At the PET-MAD-S 1.6 (machine-learned potential) level, BiPd<sub>6</sub>Te<sub>2</sub> [I4mm] (remark: without LO-TO splitting) shows a top optical phonon of 196 cm⁻¹. At the r2SCAN+D3(BJ) level, C<sub>2</sub>H<sub>6</sub>N<sub>10</sub>S<sub>2</sub> [P-1] (at p = 4.5 GPa) (remark: without LO-TO splitting) shows a top optical phonon of 3204 cm⁻¹.